SiH4 on Si-terminated C54 TiSi2(111) with 6.6 preadsorbed I atoms per nm², 1.36 nm² surface supercell by optB88-vdW//rev-vdW-DF2 (remark: the same calculation in rev-vdW-DF2 missed its lab check on clean surfaces; the surface itself rearranges; an adsorbed state may be short-lived) → adsorption energy (negative if bound) -0.27 eV
the first transition state in the aqueous cleavage of the In-P bond of In(OH)2(H2O)-PH2 (a cluster model of InP) by OH⁻, 3 further explicit waters, etchant at 1 mol/L, hydrolysis; at this point: In-P breaks by B3LYP-D4/C-PCM → In-P distance (bond to the leaving group) 3.533 Å, magnitude of the imaginary frequency 78 cm-1
gallium nitride (GaN), nitrogen–manganese defect pair (N_i–Mn_Ga), charge state -1, S = 2, approximately Cs symmetry by DD-PBE0 on HSE06 geometries → net spin on all the Ga atoms 0.09 electrons, net spin on all the Mn atoms 3.88 electrons, net spin on all the N atoms 0.03 electrons
O-site N near the a-Al2O3/a-InGaZn4O7 interface, a-Al2O3 side, 0.0 Å from interface 1, local coordination 2 Al + 2 Zn by TASK (remark: one site in one model; a metastable level in HSE06; the glass itself may hold the carrier; the same calculation in HSE06 missed its lab check) → transition level above valence band of amorphous InGaZn4O7 (0/-1) 0.47 eV